[DFT (LDA)] Zn2SSe (space group P3m1), +0.75% biaxial strain in the (0001) plane: total energy per atom referenced to zero strain = 0.925 meV/atom, average of the two in-plane principal stresses (tension taken as positive) = 1.128 GPa